With HSE06 hybrid DFT, we obtain for ordered Ta0.25Nb0.75RuSb [P-43m] (remark: doubtful: it includes the strain energy of another functional's geometry) a mixing enthalpy with respect to F-43m TaRuSb and F-43m NbRuSb of -1.034 meV per atom.

Calculations on ordered Ta0.5Nb0.5RuSb [P-4m2] with DFT-LDA yield a mixing enthalpy with respect to F-43m TaRuSb and F-43m NbRuSb of -1.056 meV per atom.